Computed values

At the DFT-r2SCAN level, NiBiTe (Pmn21) (remark: without LO-TO splitting) shows an ω_max(Γ) of 199 cm⁻¹. According to MACE-MPA-0 (machine-learned potential), inverse perovskite InLa3O (under 1 GPa) has a lowest optical phonon frequency at Γ (imaginary shown as negative) of 64.90 cm⁻¹. According to RPA@r2SCAN, half-Heusler IrTaGe has a ΔHf of -0.6 eV/atom. According to DFT-r2SCAN, Co4MnY (F-43m) (remark: without LO-TO splitting) has an ω_max(Γ) of 308 cm⁻¹. At the DFT-r2SCAN level, InAl3P2Sb2 (R3m) shows a theoretical bandgap energy of 0.9 eV. At the DFT-HSE06 level, CoNiAu2Sn8 (I4/mmm) shows a theoretical bandgap energy of 0.0 eV. According to MS0, ZnHg2Mg3S6 (P3m1) has a direction-averaged hole mass mh (harmonic mean) of 0.421 m_0. According to HISS, SnLa4Se3 (I4/mmm) (+0.8% [100] uniaxial strain) has a mean atomic volume of 30 Å³/atom. At the DFT-HSE06 level, Ag2BaSi2 (I4/mmm) ((110) biaxial strain, ε = +2%) shows a mean atomic volume of 22 Å³/atom. According to DFT-r2SCAN, Zn2HgMgS4 (R3m) ((0001) biaxial strain, ε = -1.2%) has a ΔE vs. the undeformed cell of 2.333 meV/atom and a direction-averaged in-plane stress σip (positive for tension) of -1.444 GPa. At the DFT-HSE06 level, TaAu (Cmcm) (on the lattice of TaPt) shows an average DOS within approximately ±0.2 eV of the Fermi level of 0.728 states/eV per atom and an average Fermi velocity of 4.209 10⁵ m/s. According to DFT-PBEsol, ordered Hg0.2Cd0.8Se (R3m) has a mean atomic volume of 28 Å³/atom.